Computed values

Compound; Symmetry; Case; Method; Result
Al3Cu2HfNiSc2; Amm2; -; PBEsol; bulk elastic modulus 120 GPa
ZrMoZn4; F-43m; neutral Zn-on-Zr antisite, 24-atom cell; PBEsol; DOS near EF (about ±0.4 eV) 0.712 states/eV per atom